Computed values

According to GGA-PBEsol, perovskite BaTiO3 with 1 Sr for Ba and 1 Zr for Ti in 8 formula units (one quasi-random cell, stress-free, space group R3m, pseudocubic axes a ≤ b ≤ c) (remark: not checked against measurements; the cell is polar, so this may be a frozen ferroelectric's response; includes local shifts around the defects) has an ionic polarization P_ion (nominal charges) of 21.6 μC/cm². According to HSE, the Li(Al) defect in cubic ordered Ga₀.₇₅Al₀.₂₅P (space group P4̄3m) (atomically ordered alloy) has a nearest-neighbour Li–Ga distance, charge state +4 of 2.46 Å, an off-center displacement of Li (charge state +4) of 2.43 Å, a nearest-neighbour Li–P distance, charge state 0 of 2.35 Å, an off-center displacement of Li (charge state 0) of 0.05 Å, a nearest-neighbour Li–P distance, charge state -1 of 2.32 Å and an off-center displacement of Li (charge state -1) of 0.06 Å. At the r2SCAN ΔSCF on r2SCAN+rVV10 geometries level, a Ru atom (in HORu; bonded to O, and to 2 O of the surface) of the adsorbed product of the step O-Ru(EtCp)* + H2O + H2O → O-Ru(OH)* + EtCpH + H2O (earlier: Ru(EtCp)(dmpd) binds at O-H and loses dmpd as Hdmpd; dmpd = 2,4-dimethylpentadienyl) on (101) surface of α-cristobalite SiO₂ with a single-silanol density of 4.9 nm⁻² (0.61 nm⁻² coverage) (remark: not checked against measurements; the product may have lower forms; about the mean of a spin-split line; functionals disagree widely; less sure for a transition metal in a compound) shows an initial-state part of the Ru 3d5/2 shift (relative to Ru bonded to 10 C in gaseous Ru(EtCp)(dmpd)) of 2.72 eV. According to r²SCAN, diffusion of the pair of substitutional Si and a vacancy on Ta sites along the (0001) twin boundary in WC-type TaN (remark: not checked against measurements; not relaxed in its magnetic state) has a lowest-direction migration energy relative to bulk of 0.02 eV and a migration barrier in the easiest direction minus the bulk's, plus the segregation energy of -0.98 eV. According to transition-state theory on RPBE//r2SCAN+rVV10, the reaction O-Zr(OMe)3* + H2O → O-Zr(OH)(OMe)2* + MeOH (co-reactant's ligand exchange; following O-H* + Zr(OMe)4 → O-Zr(OMe)3* + MeOH; the grafted Zr is bonded to two O of the surface) on hydroxylated m-ZrO₂(1̄11) with 4.5 bridging OH per nm² (1.33 nm² surface cell) (remark: r2SCAN+rVV10 missed its lab check on barriers; a higher saddle may lie on the way; the barrier may be largely the molecule's release from another site) has a log10 of the rate constant (s⁻¹) for reaction from the adsorbed state at 400 °C of 7.2. At the DD-r2SCAN level, F on O's site in wurtzite BeO (space group P63mc) (net spin 1 μB at charge -2 and 0 μB at charge -3, in a metastable form at charge -3) (remark: one charge is never the lowest (negative U); such values missed their lab check) shows a reorganisation energy λ for q = -2, starting at the q = -3 equilibrium geometry of 1.74 eV, a Huang–Rhys S of the final charge state -2 after a vertical transition at the geometry of charge state -3 of 33, an energy of the effective phonon mode at charge -2, 1D configuration coordinate for the -2/-3 transition of 46 meV, a reorganisation energy λ for q = -3, starting at the q = -2 equilibrium geometry of 2.11 eV, a Huang–Rhys S of the final charge state -3 after a vertical transition at the geometry of charge state -2 of 35 and an energy of the effective phonon mode at charge -3, 1D configuration coordinate for the -2/-3 transition of 54 meV. According to optB88-vdW//rev-vdW-DF2, the reaction Mo(CH3C(O)CC(CH3)O)(acac)* → Mo(acac)* + CH3C(O)CC(CH3)O* on Mo(110) precovered with 11.4 O per nm² (1.75 nm² cell, acac: acetylacetonate) (remark: the same calculation in rev-vdW-DF2 missed its lab check on clean surfaces' barriers; the layer has a lower arrangement that the search missed; the layer rearranges into a higher form than its reference, and a lower one may exist; the barrier may be too low, as DFT didn't follow the whole path) has a reverse activation barrier from the separately adsorbed products of 2.85 eV. According to optB86b-vdW on r2SCAN geometries, the Ge(Mo) defect in hexagonal MoP (space group P6̄m2) (remark: not checked against measurements) has a defect formation energy of dissolved Ge, chemical potentials fixed by bulk Ge and bulk Mo of 3.86 eV. At the HSE level, the Siᵢ defect in cubic ordered Ga₀.₈₇₅Al₀.₁₂₅As (space group F4̄3m) (atomically ordered alloy) shows a nearest-neighbour Si–Ga distance, charge state +2 of 2.64 Å and a nearest-neighbour Si–Ga distance, charge state 0 of 2.26 Å. According to optB88-vdW on rev-vdW-DF2 geometries, an ordered monolayer of the phosphonic acid C8H19O3P (R-PO(OH)2 → RPO3H* + ½ H2, R = octyl) on clean (110) facet of RuAl (remark: this kind of calculation missed its lab check; r2SCAN+rVV10's magnetism here may be an artefact) has a packing density with the lower energy per molecule (3.19 vs. 3.99) of 3.19 molecules/nm². According to r2SCAN on r2SCAN+rVV10 geometries, intact adsorbed CO on bare Ge(100), with buckled dimers (p(2×2)) (coverage 0.78 per nm²) has an E_vac(with adsorbate) − E_vac(without adsorbate) of -0.07 eV. At the r²SCAN level, a Zn atom (bonded to 5 O; 3.57 Å from the defect) at interstitial H (charge -1; as H on metal; nearest metals In at 1.7 Å, Ga at 2.5 Å, Ga at 3.1 Å, Ga at 3.1 Å and In at 3.2 Å) in amorphous In-Ga-Zn-O (In:Ga:Zn = 1:2:1) (remark: such values missed their lab check; a learned potential made the glass; usually not the lowest form at this charge; the sign means little, as η is near 1) shows a C_Q (e²qQ/h) of ⁶⁷Zn of -10.1 MHz and an asymmetry parameter of the nuclear quadrupole interaction of 0.95. According to PBE0-D3(BJ)/SMD//B3LYP-D4, the rupture of the Si–N linkage upon HF₂⁻ attack on Si(OH)₃–NHSiH₃ (a molecular model of silicon nitride) in aqueous media (associative pathway, 2 additional explicit waters, etchant concentration 1 mol/L) (remark: this method missed its lab check; the change with temperature is unreliable; ωB97M-V's Si-N barriers are far below those from measured etch rates) has a log10 of the Eyring rate constant per bond (s⁻¹) at 80 °C and 1 M etchant of 3.9. At the transition-state theory on r2SCAN+rVV10 level, one H2O molecule in non-crystalline La₂Si₂O₇ (at one cell's bottleneck, in a ring of 3 La, 1 Si and 4 O atoms, centred 1.66 Å from the nearest atom of the undisturbed glass, closest contact H to O 1.40 Å) (remark: not checked against measurements; a learned potential made the glass; bonds of the glass change; for the intact gas, which may also react with the glass; uncertain by an order of magnitude or more; a real film may be far more permeable) shows a decadic logarithm of the gas permeability coefficient in mol·m⁻¹·s⁻¹·Pa⁻¹ for that cell at infinite dilution and 200 °C of -24.7, a decadic logarithm of the gas permeability coefficient in mol·m⁻¹·s⁻¹·Pa⁻¹ for that cell at infinite dilution and 400 °C of -22.3 and a decadic logarithm of the gas permeability coefficient in mol·m⁻¹·s⁻¹·Pa⁻¹ for that cell at infinite dilution and 900 °C of -19.7. According to RPBE-D3(0) on r2SCAN+rVV10 geometries, one H2S molecule on free-standing graphene with a six-atom hole (one ring) (remark: r2SCAN+rVV10 missed its lab check on the few such cases measured; the molecule can also react with the sheet) has an energy of the physisorbed state relative to the separated adsorbate and surface of -0.268 eV. At the GGA-PBEsol level, Zn-doped BaTiO₃ perovskite (1 Zn replacing Ba per 8 f.u.) (P4mm phase, no external stress, a ≤ b ≤ c in pseudocubic notation) (remark: not checked against measurements) shows an a-axis lattice constant of 3.934 Å, a unit-cell edge length b of 3.934 Å, a cell length c of 4.120 Å, a V/f.u. of 63.76 Å^3 and an average M–X–M angle between connected octahedra of 170.9 degrees. At the HSE level, the Bi(Se) defect in orthorhombic GeAsSe (space group Pnna) (remark: not checked against measurements) shows a 300 K emission peak width (FWHM) for capture of a VBM hole by the -1 charge state of 0.21 eV. According to r2SCAN + one-dimensional multiphonon theory with HSE06 coupling, the Cu(Ti) defect in rutile TiO₂ (space group P4₂/mnm) (total spin moment of 2 μB in the -1 charge state and 1 μB in the -2 charge state) (remark: depends on the cell's size; from an extrapolated curve; such values missed their lab check badly, and real capture can be far faster) has an electron-capture cross section of the -1 charge state at room temperature, direct multiphonon process of 2.3e-19 cm². At the r²SCAN level, diffusion of interstitial palladium in tetragonal Ti₂CN (space group I4₁/amd) (atomically ordered alloy) (remark: not checked against measurements) shows a diffusion barrier along [100] of 1.72 eV, a barrier to long-range 3D migration of 1.97 eV, a transition-state solution energy of Pd, highest saddle, vs. elemental bulk Pd of 9.96 eV, an energy of the true interstitial relative to the lowest-energy configuration, in which it occupies a host site of 1.02 eV and an Em for the direct interstitial mechanism, solute never residing on a host site of 0.70 eV. According to r2SCAN molecular dynamics, the recoil ejection of AlF from the surface of clean Al(110) + 8.9 F/nm² (AlF with its shared ligands kicked outward normal to the surface, its Al bonded to 7 surface Al atoms and its F atoms making 1 bonds to surface Al, Al 4.31 Å under the uppermost atom, 0.90 nm², 0 K, one run at 6.032 eV recoil) has an outward normal displacement Δz of AlF at 10.34 fs of 0.50 Å, an outward normal displacement Δz of AlF at 25.31 fs of 1.07 Å, an outward normal displacement Δz of AlF at 43.96 fs of 1.56 Å, an outward normal displacement Δz of AlF at 69.39 fs of 2.04 Å, an outward normal displacement Δz of AlF at 102.06 fs of 2.52 Å and an outward normal displacement Δz of AlF at 144.56 fs of 3.01 Å. At the r²SCAN level, (111) cleavage through a layer of substitutional W on Co sites in cubic CoSi₂ (space group Fm3̄m) (fluorite-type structure, 2.05 W per nm² (1 per 4 primitive surface cells), charge-neutral cell, cleaved between atomic planes 1.53 Å apart, Si-terminated on both sides) shows a normal traction Tn at rigid opening δ = 0.25 Å of 25.7 GPa, a normal traction Tn at rigid opening δ = 0.45 Å of 29.4 GPa, a normal traction Tn at rigid opening δ = 0.65 Å of 26.5 GPa, a normal traction Tn at rigid opening δ = 0.9 Å of 20.1 GPa, a normal traction Tn at rigid opening δ = 1.4 Å of 8.85 GPa and a normal traction Tn at rigid opening δ = 2.2 Å of 2.60 GPa. According to optB88-vdW//rev-vdW-DF2, the reaction C2* → 2 C* on Al-terminated D023-ZrAl3(110) (remark: the same calculation in rev-vdW-DF2 missed its lab check) has an activation energy (Ea) relative to the adsorbed reactant state of 1.54 eV. According to DD-PBE0, F on O's site in amorphous Ga2O3 (at an O site originally bonded to Ga at 1.82 Å, Ga at 1.84 Å, Ga at 1.89 Å) (remark: a learned potential made the glass; not checked against measurements; one site in one model) has a Fermi level, counted upwards from the conduction band minimum, at which the ion takes two electrons and parts into a neutral O vacancy and a distant ion (charge +1) of -0.64 eV. According to r²SCAN, sigma-9 (114)[11̄0] symmetric tilt grain boundary in bcc W containing Ta (one segregated atom for every 0.85 nm² of boundary) (remark: this method missed its lab check) has a min E_seg vs. substitutional solute in bulk W (E_seg < 0: segregation favored) of -0.67 eV.